Calculated properties

Compound & Space group & Method & Maximum local spin moment [Bohr magnetons] \\
\hline
InFe3O6 & C2/m & PBE+U & 4.280 \\
elpasolite CrNaRb2F6 & - & r2SCAN & 2.860 \\